DFT results

compound; symmetry; theory; remark; magnetization M [μB per atom]
IrCu3; P2/c; r²SCAN; -; 0.00
SrTh3CN3; Pm-3m, No. 221; HSE; -; 0.00
Na2CaRu4P4; I4/mmm, No. 139; r²SCAN; -; 0.00
LiCuO2; P2_1/m, No. 11; r2SCAN+U; -; 0.00
Mn9Au2Al5; P4mm; r²SCAN; -; 0.61
SnV2O4; P1, No. 1; r²SCAN; -; 0.00
Ca15Ge17O48; P1, No. 1; r²SCAN; -; 0.00
Li3NbSe4; Pna2_1, No. 33; r2SCAN+rVV10; -; 0.00
Gd3Lu4ScH8O8; P-4m2; r²SCAN; -; 0.00
BaSr2V2O8; R-3m, No. 166; r²SCAN; -; 0.00
MnFe4Hg; Cmcm, No. 63; r²SCAN; the magnetic order is undecided; 2.42
K2NaSiH3S2; I4cm; HSEsol; -; 0.00
LaYV2O6; P2_1/m, No. 11; r²SCAN; -; 0.00
K2Ag3Cd; P6_3/mmc, No. 194; r2SCAN+rVV10; -; 0.00
LaRhAuSi; Cmcm; GGA-PBEsol; -; 0.00
Ni2OsTe6; P-31m, No. 162; LDA; -; 0.00
CsBa2LaPt2Zn2C12; P-3m1, No. 164; r²SCAN; -; 0.00
HgGa2S4; I-4, No. 82; HSE06+D3; -; 0.00
NaSr4CuNi4Ga2Te4O24; P-1, No. 2; r2SCAN+U; the magnetic order is undecided; 0.00
BaAuI; Pnma, No. 62; r2SCAN+rVV10; -; 0.00
Sr3Ce4O9; C2/m; r²SCAN; the magnetic order is undecided; 0.12
CsCl-type TmIr; -; r²SCAN; "4f moments left out; the magnetic order is undecided"; 0.00
RaBe13; Fm-3c, No. 226; r²SCAN; -; 0.00
Mo3Au2Si6; I4/mmm, No. 139; r²SCAN; -; 0.00